DFT-r2SCAN run on a-InGaZnO (In:Ga:Zn = 1:2:1), In atom (bonded to 6 O; to 5 O without the defect; 2.44 Å from the defect) at an O vacancy (charge 0; the missing O was bonded to 3 In and 1 Ga; nearest metals In at 1.3 Å, Ga at 2.0 Å, In at 2.4 Å, In at 2.5 Å and Zn at 3.1 Å) (remark: such values missed their lab check, which had only other elements; a learned potential made the glass) finished: quadrupole coupling constant C_Q of ¹¹⁵In = 241 MHz, EFG tensor asymmetry = 0.19
HSE06+rVV10 on r²SCAN+rVV10 geometries run on single Cu atom on freestanding h-BN monolayer with a 21.8° tilt grain boundary of pentagon-heptagon (5-7) pairs containing N-N bonds (remark: the same calculation in r2SCAN+rVV10 missed its lab check) finished: E_bind at the most favourable binding site, free-atom reference, positive when bound = 0.14 eV, E_TS (through-sheet penetration, free atom = 0) = 2.22 eV, energy relative to an adatom on the pristine sheet at its deepest site = 0.11 eV, transition-state energy for passing through the sheet, relative to an adatom on the pristine sheet = 2.48 eV
harmonic transition-state theory on RPBE//rev-vdW-DF2 run on the reaction Ti(NH3)CpCl2* → TiCpCl2* + NH3* on N/Ti-terminated TiN(100) finished: decadic logarithm of the forward rate coefficient in s⁻¹ at 200 °C = 12.4, decadic logarithm of the forward rate coefficient in s⁻¹ at 300 °C = 12.5, decadic logarithm of the forward rate coefficient in s⁻¹ at 400 °C = 12.5, log₁₀(k_−1/s⁻¹), reverse step, per site with θ = 1 for each reacting adsorbate, T = 300 °C = 3.4
LAK ΔSCF on r²SCAN geometries run on amorphous In-Ga-Zn oxide (In:Ga:Zn = 3:1:1), In atom (neighbours O at 2.12, 2.14, 2.15, 2.22 and 2.34 Å; H at 1.80 Å; nearest metal Zn at 3.10 Å; 1.8 Å from the defect) at interstitial H (charge -1; as H on metal; nearest metals In at 1.8 Å, In at 2.2 Å, Ga at 2.9 Å, In at 3.0 Å and Zn at 3.7 Å) (remark: not checked against measurements; a learned potential made the glass; usually not the lowest form at this charge; includes a lasting rearrangement of the glass; without the cell's charged background, about 0.2 eV higher per unit of positive charge) finished: In 3d core-level binding energy shift relative to the In average in the defect-free film = -0.50 eV
r²SCAN on r²SCAN+rVV10 geometries run on gaseous triethylindium (InEt3), In atom (bonded to 3 C), isolated, in vacuum finished: initial-state Bader charge of In (no core hole) = 1.14 e, Bader atomic charge q(In) in the core-hole final state, hole charge counted = 1.48 e
DD-PBE0 run on interstitial Cl in amorphous In-Zn-O with an In/Zn atomic ratio of 1/5, at a site where it rests at charge -1 as a chloride ion, with Cl bonded to Zn at 2.45 Å, Zn at 2.46 Å, Zn at 2.51 Å, In at 2.73 Å, Fermi level at the conduction band minimum, against ½Cl2 (remark: a learned potential made the glass; not checked against measurements; one site in one model) finished: formation energy at charge -1 = -0.85 eV
scalar-relativistic MP2 run on two-atom system of uncharged Ca and Tc in free space, lowest-energy state found, zero impact parameter, as a function of c.m. collision energy (remark: not checked against measurements; less sure, as one determinant describes the pair poorly; far from CCSD(T), as second order isn't enough) finished: distance of closest approach r_0 at E = 3 eV = 1.735 Å
DFT (LDA) run on ZrO₂:Gd,Ta (6.25 and 6.25 cat%, respectively) in the monoclinic P21/c phase, zero external stress, random alloy modelled by one Zr₂₈Gd₂Ta₂O₆₄ SQS (remark: not checked against measurements) finished: relative energy with respect to the ferroelectric Pca2_1 phase = -31.4 meV per formula unit